| Formula | System | Functional | Remark | Result |
|---|---|---|---|---|
| bimolecular oxidative-addition reaction between RhCl3(g) and GeH4(g) producing RhH(GeH3)Cl3(g) | - | PW6B95-D3(BJ)//ωB97X-D3(BJ) | the same calculation in ωB97M-V missed its lab check on activation energies; a ground state's spin is unsure; part of the path wasn't followed, so the barrier may be higher | activation enthalpy ΔH‡ at 298 K relative to separated reactants (singlet pathway) -38.9 kJ mol⁻¹ |
| bimolecular oxidative-addition reaction between Rh(CH2CHCH2)(CO)2(g) and SiH4(g) producing RhH(CH2CHCH2)(SiH3)(CO)2(g) | - | PW6B95-D3(BJ)//ωB97X-D3(BJ) | the same calculation in ωB97M-V missed its lab check on activation energies; a lower saddle may exist; part of the path wasn't followed, so the barrier may be higher | activation enthalpy ΔH‡ at 298 K relative to separated reactants (singlet pathway) 15.2 kJ mol⁻¹ |
| gas-phase ligand exchange Cu(dmap)2 + SiH2Cl2 → CuH(dmap) + SiHCl2OCH(CH2N(CH3)2)(CH3) | dmap: 1-dimethylamino-2-propoxide | PBE0-D3(BJ)//ωB97X-D3(BJ) | not checked against measurements | H(TS) − H(separated reactants) at 298 K, doublet path, step 1 of 2 -42.4 kJ mol⁻¹ |
| the gas-phase ligand exchange Co(CH2CHCH2)(CO)3 + SiCl4 → CoCl(CO)3 + SiCl3CH2CHCH2 | - | r²SCAN-D4//ωB97X-D3(BJ) | not checked against measurements | relative enthalpy of the triplet transition state for step 1 of 2 at 298 K (separated reactants = 0) 194.1 kJ mol⁻¹ |
| the gas-phase ligand exchange B(CH2CH3)2(CH3) + Zn(C2H5)2 → B(CH2CH3)3 + Zn(C2H5)(CH3) | - | PW6B95-D3(BJ)//ωB97X-D3(BJ) | not checked against measurements | enthalpy change at 298 K from the separated reactants to the singlet activated complex of step 2 of 2 2.5 kJ mol⁻¹ |
| the gas-phase oxidative addition Ru(Me-amd)2(CO) + CH4 → RuH(Me-amd)2(CH3)(CO) | Me-amd: N,N'-dimethylacetamidinate | PBE0-D3(BJ)//ωB97X-D3(BJ) | the same calculation in ωB97M-V missed its lab check on activation energies; one step's saddle wasn't found in DFT | enthalpy change at 298 K from the separated reactants to the singlet activated complex of step 2 of 2 105.2 kJ mol⁻¹ |
| the gas-phase ligand exchange Ti(CH3)CpCl2 + Al(CH3)3 → Ti(CH3)2CpCl + Al(CH3)2Cl | - | PW6B95-D3(BJ)//ωB97X-D3(BJ) | not checked against measurements | enthalpy change at 298 K from the separated reactants to the singlet activated complex of step 1 of 2 -33.9 kJ mol⁻¹ |
| gas-phase reaction MoH2Cp2 + Si(CH3)(OSiH3)3 → MoH2(CH3)Cp + Si(OSiH3)3(cyclo[CHCHCHCHCH]) | second reactant: a molecular model of a methyl; surface modeled: a low-k organosilicate | r²SCAN-D4//ωB97X-D3(BJ) | not checked against measurements | enthalpy change at 298 K from the separated reactants to the singlet activated complex of step 1 of 2 316.2 kJ mol⁻¹ |
| gas-phase ligand exchange TiCpCl3 + AlH3 → TiHCl3 + AlH2Cp | - | PW6B95-D3(BJ)//ωB97X-D3(BJ) | not checked against measurements; one step's saddle wasn't found in DFT | enthalpy change at 298 K from the separated reactants to the singlet activated complex of step 1 of 2 17.8 kJ mol⁻¹ |
| the gas-phase ligand exchange Ni(Me-amd)2 + BH3 → NiH(Me-amd) + BH2N(C(CH3)(NCH3))(CH3) | Me-amd: N,N'-dimethylacetamidinate | PBE0-D3(BJ)//ωB97X-D3(BJ) | not checked against measurements; spin-contaminated | enthalpy change at 298 K from the separated reactants to the singlet activated complex of step 1 of 2 -137.0 kJ mol⁻¹ |
| gas-phase ligand exchange Co(Me-amd)2 + BH3 → CoH(Me-amd) + BH2N(C(CH3)(NCH3))(CH3) | Me-amd: N,N'-dimethylacetamidinate | PW6B95-D3(BJ)//ωB97X-D3(BJ) | not checked against measurements; a far lower saddle may exist | transition-state enthalpy at 298 K relative to the separated reactants, quartet path, step 2 of 2 -72.8 kJ mol⁻¹ |
| vapor-phase ligand metathesis of GaH(CH3)2 with AlH3 giving GaH2(CH3) and AlH2(CH3) | - | PW6B95-D3(BJ)//ωB97X-D3(BJ) | not checked against measurements | enthalpy change at 298 K from the separated reactants to the singlet activated complex of step 2 of 2 -62.6 kJ mol⁻¹ |
| the gas-phase protolysis Pt(OH)F5 + H2O → Pt(OH)2F4 + HF | - | r²SCAN-D4//ωB97X-D3(BJ) | the same calculation in ωB97M-V missed its lab check on activation energies; strong spin-orbit coupling is left out | relative enthalpy of the triplet transition state for step 2 of 2 at 298 K (separated reactants = 0) 87.2 kJ mol⁻¹ |
| vapor-phase ligand metathesis of MoH(O)2Br with AlH3 giving MoH2(O)2 and AlH2Br | - | PW6B95-D3(BJ)//ωB97X-D3(BJ) | not checked against measurements | enthalpy change at 298 K from the separated reactants to the singlet activated complex of step 2 of 2 -130.0 kJ mol⁻¹ |
| vapor-phase ligand metathesis of TaHI4 with AlH3 giving TaH2I3 and AlH2I | - | PW6B95-D3(BJ)//ωB97X-D3(BJ) | not checked against measurements | enthalpy change at 298 K from the separated reactants to the singlet activated complex of step 2 of 2 -95.7 kJ mol⁻¹ |
| the gas-phase ligand exchange In(C2H5)2F + Zn(C2H5)2 → In(C2H5)3 + Zn(C2H5)F | - | PW6B95-D3(BJ)//ωB97X-D3(BJ) | not checked against measurements; the saddle lies below the separated products; part of the path wasn't followed, so the barrier may be higher | activation enthalpy ΔH‡ at 298 K relative to separated reactants (singlet pathway) -57.1 kJ mol⁻¹ |
| vapor-phase ligand metathesis of RhCl3 with In(CH3)3 giving Rh(CH3)Cl2 and In(CH3)2Cl | - | CCSD(T)//ωB97X-D3(BJ) | not checked against measurements; a ground state's spin is unsure; part of the path wasn't followed, so the barrier may be higher; its basis overbinds saddles with such heavy atoms, so the barrier is probably too low | activation enthalpy ΔH‡ at 298 K relative to separated reactants (singlet pathway) -147.8 kJ mol⁻¹ |
| the gas-phase protolysis PtH(CH3)(cod) + H2 → PtH2(cod) + CH4 | cod: 1,5-cyclooctadiene | ωB97M-V//ωB97X-D3(BJ) | this method missed its lab check on activation energies | enthalpy change at 298 K from the separated reactants to the singlet activated complex of step 2 of 2 99.3 kJ mol⁻¹ |
| the gas-phase ligand exchange Rh(EtCp)(cod) + AlCl3 → Rh(cod)Cl + Al(EtCp)Cl2 | cod: 1,5-cyclooctadiene | PW6B95-D3(BJ)//ωB97X-D3(BJ) | not checked against measurements | enthalpy change at 298 K from the separated reactants to the singlet activated complex of step 1 of 2 -21.5 kJ mol⁻¹ |
| the gas-phase ligand exchange Ru(CH3)Cp(CO)2 + GeH4 → RuHCp(CO)2 + GeH3CH3 | - | PW6B95-D3(BJ)//ωB97X-D3(BJ) | not checked against measurements; part of the path wasn't followed, so the barrier may be higher; a far lower saddle may exist | enthalpy change at 298 K from the separated reactants to the singlet activated complex of step 2 of 2 179.8 kJ mol⁻¹ |
| the gas-phase ligand exchange ReF6 + AlH3 → ReHF5 + AlH2F | - | ωB97M-V//ωB97X-D3(BJ) | not checked against measurements; strong spin-orbit coupling is left out | H(TS) − H(separated reactants) at 298 K, doublet path, step 2 of 2 -112.0 kJ mol⁻¹ |
| the gas-phase protolysis IrCl3 + N2H4 → Ir(NH2NH)Cl2 + HCl | - | PBE0-D3(BJ)//ωB97X-D3(BJ) | the same calculation in ωB97M-V missed its lab check on activation energies; strong spin-orbit coupling is left out | relative enthalpy of the triplet transition state for step 1 of 2 at 298 K (separated reactants = 0) -63.4 kJ mol⁻¹ |
| vapor-phase ligand metathesis of RuCl2(CO)3 with Al(CH3)3 giving Ru(CH3)Cl(CO)3 and Al(CH3)2Cl | - | ωB97M-V//ωB97X-D3(BJ) (ωB97X-V for some structures) | not checked against measurements | enthalpy change at 298 K from the separated reactants to the singlet activated complex of step 2 of 2 -93.3 kJ mol⁻¹ |
| gas-phase ligand exchange Rh(acac)(cod) + AlCl3 → Rh(cod)Cl + Al(acac)Cl2 | acac: acetylacetonate, cod: 1,5-cyclooctadiene | r²SCAN-D4//ωB97X-D3(BJ) | not checked against measurements; a lower saddle may exist; a far lower saddle may exist | enthalpy change at 298 K from the separated reactants to the singlet activated complex of step 2 of 2 -141.4 kJ mol⁻¹ |